Within DFT-r2SCAN, Ga2Cu3La [P6_3/mmc, hexagonal] is found to have a wavelength (dip in reflectance) of 420 nm and a reflectance (dip in reflectance) of 42 %.
Within r2SCAN+rVV10, In4SnTe5 [I4/mmm] is found to have a wavelength (dip in reflectance) of 740 nm and a reflectance (dip in reflectance) of 31 %.
GaCuZr [P6_3/mmc, hexagonal] was studied in DFT-r2SCAN, where its wavelength (dip in reflectance) equals 460 nm and its reflectance (dip in reflectance) equals 39 %.
Within DFT-r2SCAN, ThRh2Ga [P63/mmc] is found to have a wavelength (dip in reflectance) of 650 nm and a reflectance (dip in reflectance) of 51 %.
PtIr3La2Si4 [P-4m2, tetragonal] was studied in DFT-r2SCAN, where its wavelength (dip in reflectance) equals 450 nm and its reflectance (dip in reflectance) equals 36 %.
Within DFT-r2SCAN, InAu2Te [P4/mmm, tetragonal] is found to have a wavelength (dip in reflectance) of 600 nm and a reflectance (dip in reflectance) of 65 %.
Fe2IrGa [F-43m] was studied in DFT-r2SCAN, where its wavelength (dip in reflectance) equals 440 nm and its reflectance (dip in reflectance) equals 39 %.
SnCu2Pa [P6_3/mmc, hexagonal] was studied in DFT-r2SCAN, where its wavelength (dip in reflectance) equals 500 nm and its reflectance (dip in reflectance) equals 44 %.
Within DFT-r2SCAN, Zn4ZrMg3 [P4/mmm, tetragonal] is found to have a wavelength (dip in reflectance) of 550 nm and a reflectance (dip in reflectance) of 56 %.
Within DFT-r2SCAN, Zr2NbIr9 [P4/mmm] is found to have a wavelength (dip in reflectance) of 700 nm and a reflectance (dip in reflectance) of 49 %.
Within DFT-r2SCAN, Ca2Mg [P4/mmm] is found to have a wavelength (dip in reflectance) of 470 nm and a reflectance (dip in reflectance) of 53 %.
ordered ZnGa0.25Al1.75 [P-3m1, trigonal] was studied in DFT-r2SCAN, where its wavelength (dip in reflectance) equals 670 nm and its reflectance (dip in reflectance) equals 84 %.